Calculated properties

[PBEsol+SOC] CuS2C2O6H6 (P-1) (remark: doubtful): orientationally averaged effective hole mass (harmonic average) = 4.127 m_0
[HSE06+D3(BJ)] YBrClI (P-1), -0.5% uniaxial strain along [010] (remark: doubtful): orientationally averaged effective hole mass (harmonic average) = 0.749 m_0
[r²SCAN+D4] tetragonal carbon diselenide (CSe2) (P4_2/mnm), pressure: 1 GPa (remark: doubtful): orientationally averaged effective hole mass (harmonic average) = 0.733 m_0
[SOGGA] rhombohedral Zn2Cd3S3Se2 (R3m): orientationally averaged effective hole mass (harmonic average) = 0.248 m_0
[mTASK] Mg3Hg2Te5 (I-4m2): orientationally averaged effective hole mass (harmonic average) = 0.444 m_0
[GLLB-SC] LiZnCdGaSe4 (I-4): orientationally averaged effective hole mass (harmonic average) = 0.399 m_0
[GGA-PBEsol] monoclinic Mg3Nb2Se8 (C2/m): orientationally averaged effective hole mass (harmonic average) = 0.827 m_0
[rVV10] triclinic C11H17NSe3 (P1) (remark: doubtful): orientationally averaged effective hole mass (harmonic average) = 5.155 m_0
[r²SCAN] MgMnTeO6 (P312), at 6 GPa (remark: not the ground state): orientationally averaged effective hole mass (harmonic average) = 2.662 m_0, maximum local spin moment = 2.770 μ_B
[GGA-PBEsol] Bi2Te3O10 (C2/c), -1.5% biaxial strain in the (001) plane: orientationally averaged effective hole mass (harmonic average) = 1.443 m_0, strain energy = 1.887 meV per atom, direction-averaged in-plane stress σip (positive for tension) = -1.028 GPa
[DFT-LDA] Sn2Sb2Te5 (P-3m1) (remark: doubtful: the gap is so narrow that the bands may be inverted): orientationally averaged effective hole mass (harmonic average) = 0.108 m_0
[r²SCAN+D3(BJ)] triclinic C10H12As2O4 (P-1) (remark: doubtful): orientationally averaged effective hole mass (harmonic average) = 3.709 m_0
[r²SCAN+rVV10] monoclinic V2OH2F2 (C2/c), under +2.4% shear between [010] and [001] (remark: doubtful): orientationally averaged effective hole mass (harmonic average) = 4.017 m_0
[r²SCAN-L] CdI2-type SiS2 (P-3m1), at 2 GPa (remark: doubtful): orientationally averaged effective hole mass (harmonic average) = 0.655 m_0
[GGA-PBEsol] monoclinic Ca2BiNbO6 (C2/m), -3% strain applied along the [010] axis: orientationally averaged effective hole mass (harmonic average) = 0.531 m_0, strain energy = 6.285 meV per atom, uniaxial tensile stress (negative in compression) = -4.651 GPa
[TASK] CsMg3ZnSbAs2 (Pmm2): orientationally averaged effective hole mass (harmonic average) = 0.465 m_0